Calculations on the point defect Bi_{In} in bixbyite In₂O₃ (charge +1, spin 1/2, on the In site with 6 O at a mean 2.19 Å, about C2 symmetry, nucleus: Bi with 6 O at 2.17 to 2.25 Å, part of the defect and with the most spin) with HSE06 (remark: the isotropic part lacks core polarization) yield a ²⁰⁹Bi isotropic hyperfine coupling constant A_iso of 26345 MHz and a b for ²⁰⁹Bi (A∥ = a + 2b) of 10.5 MHz.

Calculations on the (Bi_{Ge}–C_{Ge}) defect complex in diamond-cubic Ge (at the measured lattice, charge 0, spin 1/2, about C3v symmetry, nucleus: Bi with 1 C at 2.56 Å and 3 Ge at 2.71 to 2.72 Å, part of the defect, 2.56 Å from the atom with the most spin) with HSE06 (remark: the isotropic part lacks core polarization) yield a ²⁰⁹Bi isotropic hyperfine coupling constant A_iso of 7680 MHz and a b for ²⁰⁹Bi (A∥ = a + 2b) of -8.06 MHz.